Simulation summary

At the rev-vdW-DF2 level, TaW3S7Se in P3m1 shows a DOS near EF (about ±0.4 eV) of 0.178 states/eV per atom. At the PBE+D3(BJ) level, Bi substituting for Te (site 2 of 2) in Zr2SSe2Te in P3m1 (1 in 8) shows a DOS near EF (about ±0.4 eV) of 0.494 states/eV per atom. At the DFT-PBEsol level, SiC in P63/mmc shows a DOS near EF (about ±0.4 eV) of 0.098 states/eV per atom. At the rSCAN level, ordered Ba0.5Sr0.5Pt5 in P6/mmm shows a DOS near EF (about ±0.4 eV) of 0.673 states/eV per atom and an enthalpy of mixing ΔH_mix from the P6/mmm end members BaPt5 and SrPt5 of 4.167 meV per atom. According to DFT-r2SCAN, fluorite-type AuGa2 has a DOS near EF (about ±0.4 eV) of 0.287 states/eV per atom. According to DFT-PBE, Sr at the Sc position (Sr_Sc) in Y3ScCu4 in Im-3m (on 1 of 4 sublattice sites) has a DOS near EF (about ±0.4 eV) of 0.752 states/eV per atom. According to DFT-PBEsol, MoFe3 in P63/mmc has a DOS near EF (about ±0.4 eV) of 1.249 states/eV per atom, a spin polarization ratio near the Fermi energy of -17.68 % and a maximum local spin moment of 0.409 Bohr magnetons. At the DFT-r2SCAN level, neutral B in an interstitial position (B_i) in PtZn2 in Fm-3m (24 atoms per supercell) shows a DOS near EF (about ±0.4 eV) of 0.305 states/eV per atom. According to MS2, Pd6ZnHg in P-6m2 (remark: doubtful) has a DOS near EF (about ±0.4 eV) of 0.798 states/eV per atom. At the DFT-PBE level, In at the Sn position (In_Sn) (site 2 of 4) in Sn2Ge2C in Cm (12.5% In-doped) (remark: doubtful) shows a DOS near EF (about ±0.4 eV) of 0.175 states/eV per atom. At the DFT-r2SCAN level, a neutral F interstitial in TaWS2Se2 in P3m1 (24-atom cell) (remark: doubtful) shows a DOS near EF (about ±0.4 eV) of 0.318 states/eV per atom. At the GFN1-xTB (tight binding) level, a neutral Ge vacancy (V_Ge) (site 7 of 7) in Ge7C in P3m1 (32 atoms per supercell) shows a DOS near EF (about ±0.4 eV) of 0.248 states/eV per atom. According to vdW-DF-C09, a neutral Na vacancy (V_Na) (next to 6 Br) in Na2NBr in P-6m2 (32 atoms per supercell) has a DOS near EF (about ±0.4 eV) of 0.329 states/eV per atom. According to r2SCAN+rVV10, Sr3Ta2NbO9 in P-3m1 has a DOS near EF (about ±0.4 eV) of 0.225 states/eV per atom and an enthalpy of mixing ΔH_mix from the Pm-3m end members SrTaO3 and SrNbO3 of -8.806 meV per atom. At the DFT (LDA) level, Zr substituting for Na in NaBi in P4/mmm (1 in 16) shows a DOS near EF (about ±0.4 eV) of 0.397 states/eV per atom. At the DFT-r2SCAN level, ZrTa4C5 in R-3m shows a DOS near EF (about ±0.4 eV) of 0.272 states/eV per atom. According to DFT-r2SCAN, CoRhCu2Al8 in P422 has a DOS near EF (about ±0.4 eV) of 0.410 states/eV per atom. According to WC, a neutral C vacancy (next to 6 Hf) in HfTaC2 in R-3m (32-atom cell) has a DOS near EF (about ±0.4 eV) of 0.274 states/eV per atom. According to DFT-PBE, Ta at the Nb position (Ta_Nb) in NbNiAl2 in I-4m2 (20% Ta-doped) has a DOS near EF (about ±0.4 eV) of 0.784 states/eV per atom. According to DFT-r2SCAN, a neutral Hf vacancy (V_Hf) (next to 2 C and 4 N) in Hf4CN3 in Cmmm (32 atoms per supercell) has a DOS near EF (about ±0.4 eV) of 0.209 states/eV per atom. At the DFT-r2SCAN level, W at the Mo position (W_Mo) in Mo2GaC MAX phase in P63/mmc (6.25% W-doped) shows a DOS near EF (about ±0.4 eV) of 0.550 states/eV per atom. At the WC level, AgBa3N in P63/mmc (remark: doubtful) shows a DOS near EF (about ±0.4 eV) of 0.729 states/eV per atom. According to LAK, B at the C position (B_C) (site 5 of 5) in Ge3Si5C5Sn3 in Pm (20% B-doped) has a DOS near EF (about ±0.4 eV) of 0.074 states/eV per atom. According to DFT-PBEsol, Li4Au2GaAs in R3m has a DOS near EF (about ±0.4 eV) of 0.232 states/eV per atom. At the DFT (LDA) level, P substituting for S (site 1 of 4) in NbMo3S8 in Pmm2 (1 in 16) shows a DOS near EF (about ±0.4 eV) of 0.296 states/eV per atom. At the PW91 level, VMoCo2Si2 in P-4m2 (remark: doubtful) shows a DOS near EF (about ±0.4 eV) of 0.734 states/eV per atom. According to DFT-PBEsol, HfZrCN in P4/mmm has a DOS near EF (about ±0.4 eV) of 0.224 states/eV per atom. At the PBE+D3(BJ) level, TaMo3S5Te3 in Pm shows a DOS near EF (about ±0.4 eV) of 0.306 states/eV per atom. According to PBE+D3(BJ), As at the Se position (As_Se) (next to 3 Sn) in TaSnSe4 in P-3m1 (on 1 of 16 sublattice sites) has a DOS near EF (about ±0.4 eV) of 0.387 states/eV per atom. According to RPBE, Mg2AlB6 in P6/mmm has a DOS near EF (about ±0.4 eV) of 0.156 states/eV per atom. According to DFT (LDA), a neutral S vacancy in Cd2SSe in R-3m (28-atom cell) has a DOS near EF (about ±0.4 eV) of 0.120 states/eV per atom. According to DFT-PBE, Nb substituting for Hf (site 1 of 3) in Hf3MoN4 in Pmn21 (16.7% Nb) has a DOS near EF (about ±0.4 eV) of 0.350 states/eV per atom.